Simulation summary

## ilmenite-type TiMgO3
r²SCAN+U results
computed least direct gap: 4.17 eV
observed: band gap = 3.7 eV (298 K)

## CuNaTe [P-43m, no. 215]
r²SCAN results
formation energy: -0.38 eV per atom

## BeKH3 [P212121, no. 19]
r²SCAN+rVV10 results
net magnetic moment: 0.00 μB per atom

## Ta2HfGe [I41/amd, no. 141]
GGA-PBE results
volume: 18.6 Å³ per atom

## Mn3Ru3AlAs2 [P-62m]
r²SCAN results
formation energy: -0.41 eV per atom

## CrNiLa2O6 [P21/c, no. 14]
r²SCAN+U results
formation energy: -2.86 eV per atom

## TiLiF4 [I41md, no. 109]
r²SCAN results
largest atomic moment: 0.68 μB
magnetisation: 0.00 T
lead of parallel spins over the best other order: -92 meV per magnetic atom

## W2Ta [Cmcm, no. 63]
GGA-PBE results
density: 18.16 g/cm³
cohesive energy: 8.41 eV/atom
states at Fermi level: 0.41 per eV per atom

## Eu4LiB3N6 [Im-3m, no. 229]
GGA-PBE results
largest atomic moment: 6.64 μB
magnetisation: 1.66 T
size of the spin polarisation at Fermi level: 98 %
lead of parallel spins over the best other order: 28 meV per magnetic atom

## CrFeKO4 [Cc, no. 9]
r²SCAN+U results
density: 3.09 g/cm³
energy above competing phases: 120 meV/atom

## NbBiSe2Br5 [F222, no. 22]
r²SCAN+D4 results
density: 4.92 g/cm³
energy above competing phases: 26 meV/atom

## NiK2Sb2 [Cmcm, no. 63]
GGA-PBE results
density: 3.93 g/cm³
energy above competing phases: 21 meV/atom
cohesive energy: 2.72 eV/atom
states at Fermi level: 0.177 per eV per atom